Crystal  Symmetry  Theory  Remark  ΔH_mix relative to CaF₂ (Fm-3m) and PbF₂ (Fm-3m) [meV/atom]
Ca1 F4 Pb1  P4/mmm, #123  rSCAN  doubtful: it includes the strain energy of another functional's geometry  20.25